First-principles data

* n = 2 Ruddlesden–Popper Sr3Ti2O7, Au replacing Ti, site fraction 1/8: r2SCAN+D3(BJ) (remark: doubtful: it includes the strain energy of another functional's geometry) substitution energy 11.51 eV
* tetragonal Fe4IrCoSi2 [P-4m2, #115], Al replacing Si, site fraction 1/8: GGA-PBEsol substitution energy 0.08 eV
* rhombohedral Y8BiTe4Se3 [R-3m, #166], Br replacing Se, site fraction 1/6: BEEF-vdW (remark: doubtful: it includes the strain energy of another functional's geometry) substitution energy 1.51 eV
* orthorhombic ZrAuGaSn [Pmmm, #47], Al replacing Ga, site fraction 1/8: MACE-MPA-0 (machine-learned potential) substitution energy 0.02 eV
* delta-Pd2Al3, Ti replacing Pd, site fraction 1/18: MACE-MPA-0 (machine-learned potential) substitution energy 2.43 eV
* rhombohedral ZnAlPS [R3m, #160], B replacing Zn, site fraction 1/16: DFT-LDA (remark: doubtful) substitution energy 3.12 eV
* hexagonal Hf3Ir2Au3 [P-62m, #189], Li replacing Au, site fraction 1/9: HSE (remark: doubtful: it includes the strain energy of another functional's geometry) substitution energy 0.40 eV
* Cu2CdGeSe2Te2 [Fmm2], Br substituting for Te, 1 in 8: GGA-PBEsol substitution energy -0.14 eV
* Zr2AuC [P63/mmc], B substituting for C, 1 in 8: GGA-PBEsol substitution energy 0.92 eV
* triclinic In5AlAs2Sb4 [P1, #1], Te replacing Sb (site 2 of 4), site fraction 1/12: DFT-LDA (remark: doubtful: it includes the strain energy of another functional's geometry) substitution energy -0.17 eV
* monoclinic In7NP6 [Cm, #8], Ge replacing In (site 3 of 7), site fraction 1/21: SG4 (remark: doubtful: it includes the strain energy of another functional's geometry) substitution energy 0.61 eV
* stannite-type Cu2ZnSnSe4, Bi replacing Se, site fraction 1/16: r2SCAN+SOC (remark: doubtful: it includes the strain energy of another functional's geometry) substitution energy 1.77 eV
* orthorhombic perovskite SrSnO3 [Pnma, #62], P replacing O (5-fold site), site fraction 1/24: GGA-PBEsol substitution energy 6.89 eV
* cubic Fe11Si5 [Pm-3m, #221], Ni replacing Fe (next to 3 Fe and 5 Si), site fraction 1/22: GGA-PBEsol substitution energy 0.02 eV
* trigonal Nb4VC2N3 [P3m1, #156], Co replacing vanadium, site fraction 1/4: r2SCAN+rVV10 substitution energy 2.36 eV
* A15 V3Si, Ni replacing vanadium, site fraction 1/24: OFR2 (remark: doubtful: it includes the strain energy of another functional's geometry) substitution energy -0.33 eV
* tetragonal Mn2IrRhCo2Al2 [P-4m2, #115], Ru replacing Ir, site fraction 1/4: PET-OMat-S (machine-learned potential) substitution energy 0.62 eV
* Ta3V7Ge6 [P-62m], C substituting for Ge (next to 2 Ge, 2 Ta and 7 V), 1 in 12: r2SCAN+SOC (remark: doubtful: it includes the strain energy of another functional's geometry) substitution energy 1.66 eV
* tetragonal BaH5O3Br [P4/nmm, #129], Cl replacing O (1-fold site), site fraction 1/12: r2SCAN+D3(BJ) (remark: doubtful) substitution energy 3.50 eV
* monoclinic FeNiSe4 [C2/m, #12], Mn replacing Ni, site fraction 1/6: r²SCAN (remark: doubtful: it includes the strain energy of another functional's geometry) substitution energy -0.93 eV
* trigonal Mg3Cd3Se2Te4 [P3m1, #156], In replacing Cd (site 1 of 3), site fraction 1/9: GGA-PBEsol (remark: doubtful) substitution energy 0.98 eV
* monoclinic As2Se3 [P2_1/c, #14], Sb replacing Se (site 2 of 3), site fraction 1/24: PET-OMat-S (machine-learned potential) (remark: doubtful: it includes the strain energy of another functional's geometry) substitution energy 1.13 eV
* orthorhombic Sr4Zn3Si [Pmm2, #25], Al replacing Zn (site 1 of 3), site fraction 1/12: PET-OMat-S (machine-learned potential) substitution energy 0.17 eV
* Mg6GaSn [P4/mmm], Ge substituting for Sn, 1 in 8: DFT-LDA (remark: doubtful: it includes the strain energy of another functional's geometry) substitution energy 0.18 eV
* monoclinic In2Te3 [Cm, #8], Sb replacing Te (3-fold site), site fraction 1/21: GGA-PBEsol substitution energy 0.70 eV
* BaInSb [Pnma], Si substituting for Sb, 1 in 8: HSE (remark: doubtful: it includes the strain energy of another functional's geometry) substitution energy 1.51 eV
* cubic NaTl2AlF6 [Fm-3m, #225], Hg replacing Tl, site fraction 1/8: MS-B86bl (remark: doubtful: it includes the strain energy of another functional's geometry) substitution energy 2.48 eV
* trigonal Mg3Nb6O11 [P-3m1, #164], Rh replacing Mg (4-fold site), site fraction 1/6: MACE-MPA-0 (machine-learned potential) substitution energy 6.01 eV
* hexagonal YAlCO [P6_3mc, #186], Si replacing C, site fraction 1/8: DFT-LDA (remark: doubtful: it includes the strain energy of another functional's geometry) substitution energy 1.43 eV
* trigonal ordered Sn0.3125Ge0.3125Si0.375 [P3m1, #156], Sb replacing Ge (site 5 of 5), site fraction 1/15: DFT-LDA (remark: doubtful: it includes the strain energy of another functional's geometry) substitution energy 0.55 eV
* CsCl-type NiMn, Ag replacing Mn, site fraction 1/16: r2SCAN+rVV10 substitution energy 1.15 eV
* Ag2SiS3 [Cmc21], Fe substituting for Si, 1 in 6: PET-OMat-S (machine-learned potential) substitution energy 1.47 eV